Computed values

We ran r²SCAN on Al₂W₂TeO₁₂ in Cmm2, No. 35 and found that its V/N is 10.7 Å^3/atom.
We ran r2SCAN+rVV10 on Li₃NbSe₄ in Pmn2₁, No. 31 and found that its E_form is -1.13 eV/atom.
We ran GGA-PBE on LiIr2B in Fm-3m and found that its density is 15.57 g/cc, its decomposition energy (negative if stable) is 355 meV per atom, its cohesive energy Ec is 5.66 eV/atom and its total density of states (TDOS) at EF is 0.59 per eV per atom.
We ran HSE on Li₂Pt in Fm3̄m, No. 225 and found that its calculated bandgap is 0.27 eV.
When 1T-SnSe₂ in P3̄m1, No. 164 is calculated with r²SCAN, the electronic part of the relative permittivity at the r²SCAN level is 9.21. In experiments on it, the electronic permittivity is 9.4 (along c, infrared reflectivity).
When Ce₂RuN₃H in Immm, No. 71 is calculated with r²SCAN, the V/N is 12.2 Å^3/atom.
When Cs₃BiBr₆ in P2₁/c, No. 14 is calculated with r²SCAN, the electronic contribution to the dielectric constant is 3.08.
We ran r2SCAN+D4 on Cu2WSe4 in I-42m and found that its net magnetic moment μ is 0.00 μ_B/atom.
We ran r2SCAN+rVV10 on Li₂Si₆O₁₃ in Aem2, No. 39 and found that its E_form is -2.95 eV/atom.
We ran GGA-PBEsol on V2CoB in Cmcm and found that its E_form is -0.43 eV/atom.
When KTaN2 in Cm is calculated with r²SCAN, the net magnetic moment μ is 0.00 μ_B/atom.
When PbCl₂ in Fm3̄m, No. 225 is calculated with r2SCAN+rVV10, the total (electronic + ionic) dielectric constant is 27.7. In the lab, PbCl2 (Pnma) shows a static permittivity of 33.5 (293 K, at 500 kHz).
When Pd6SiP in Amm2 is calculated with r²SCAN, the net magnetic moment μ is 0.00 μ_B/atom.
When BeGa₂O₄ in I4̄2d, No. 122 is calculated with r²SCAN, the V/N is 10.0 Å^3/atom.
We ran r²SCAN on L10 PdZn in P4/mmm, No. 123 and found that its phonon contribution to the resistivity at room temperature along the best-conducting axis is 2.70 uOhm cm, its electrical resistivity anisotropy ratio (max/min) is 1.85, its Ziman resistivity ρe-ph at T = 77 K (r²SCAN) is 0.71 uOhm cm, its temperature coefficient of the phonon-limited resistivity at room temperature in r2SCAN is 0.352 % per K, its Drude relaxation time at room temperature (r2SCAN) is 22.8 fs and its unscreened plasma frequency ωp from the r²SCAN functional is 7.43 eV.
We ran an optimally tuned hybrid with spin-orbit coupling on CuPt-ordered Ga₀.₅Al₀.₅As in R3m, No. 160 and found that its calculated bandgap is 1.72 eV.